Calculations on Ga4AlBAs6 (P3m1) (on the lattice of Ga4AlBP6) with DFT-HSE06 yield a computed band-gap energy of 0.98 eV.

Calculations on 4H-Ag (No. 194) with HISS yield a computed band-gap energy of 0.00 eV. When Ag (phase not stated) is measured, the band gap is 0 eV (a metal, no gap).

Calculations on In5P2As2Sb (No. 8) ([100] axis strained uniaxially by -0.8%) with DFT-r2SCAN yield a computed band-gap energy of 0.20 eV.

Calculations on stannite SnAg2ZnTe4 with DFT-PBEsol yield a computed band-gap energy of 0.00 eV.

Calculations on normal spinel SnMg2O4 (No. 227) with DD-r2SCANH yield a computed band-gap energy of 4.97 eV.

Calculations on CdAg2GeSe2Te2 (No. 5) ([010] axis strained uniaxially by +0.5%) with M06-SX yield a computed band-gap energy of 0.86 eV.

With PBEsol+DMFT, we obtain for SnCoFeCr (No. 216) a computed band-gap energy of 0.00 eV.

Calculations on Cd2CaCs2S4 (No. 12) (under uniaxial strain of +2.4% in the [100] direction, other dimensions fixed) with HISS+SOC yield a computed band-gap energy of 3.43 eV.

Calculations on GeTiO4 (No. 51) (constrained to the HfTiO4 lattice) with DFT-HSE06 yield a computed band-gap energy of 3.48 eV.

With DFT-HSE06, we obtain for ordered Mg0.4Zn0.6Te (No. 119) a computed band-gap energy of 2.47 eV.

Calculations on Fe2ErSi2 (No. 139) (biaxially strained by +1% in the (001) plane) with DFT-HSE06 yield a computed band-gap energy of 0.00 eV.

With HSEsol, we obtain for GaAg4Y2Si3 (No. 38) a computed band-gap energy of 0.00 eV.

Calculations on Ga2AlB2P5 (Cm) (on the lattice of Ga2AlB2As5) with DFT-r2SCAN yield a computed band-gap energy of 1.20 eV.

With HISS, we obtain for rock-salt ZnO (Fm-3m) (-0.5% uniaxial strain along [111]) a computed band-gap energy of 3.82 eV. Measurements on unstrained ZnO (hexagonal) find a band gap of 3.3 eV (298 K, direct, approximate).

Calculations on GaHfCa (No. 129) with DFT-r2SCAN yield a computed band-gap energy of 0.00 eV.

Calculations on Ga5N3As2 (No. 160) (biaxially strained by -1% in the (10-10) plane) with DFT-HSE06 yield a computed band-gap energy of 0.00 eV.